Calculated properties

VCs3F6 (I4/m) by r²SCAN+rVV10 => atomic volume 20.4 A^3/atom
GePN3 (C2/c) by r²SCAN+rVV10 => atomic volume 10.1 A^3/atom
FeS2O6F2 (C2) by B3LYP => atomic volume 14.4 A^3/atom
MgSO3·5H2O (Cm) by r²SCAN+rVV10 => atomic volume 10.0 A^3/atom